Computed values

optB88-vdW//rev-vdW-DF2 gives the surface reaction CH₂NH_ads → CH₂_ads + NH_ads over Rh(111) (remark: not checked against measurements) a reaction energy at infinite separation of the adsorbed species of -0.19 eV. optB88-vdW//rev-vdW-DF2 gives the loss of one O atom from adsorbed RuO₂ to the Ru(0001) surface, leaving RuO* and O*, at an iodine precoverage of 5.9 atoms per nm² (surface cell area 1.02 nm²) (remark: this method puts whole depositions too far uphill) a reaction energy at infinite separation of the adsorbed species of -0.56 eV.